Calculated properties

PBEsol run on BiGaSe3 in P21/m finished: volume = 30.0 Å³ per atom
r²SCAN run on Ag2Al2STe3 in C2, monoclinic finished: volume = 28.0 Å³ per atom
r²SCAN run on CsAg2Cl3 in Cmcm, orthorhombic finished: volume = 30.8 Å³ per atom
PET-OMat-S (machine-learned potential) run on CaPb4Se5 in I4/m, tetragonal finished: volume = 29.4 Å³ per atom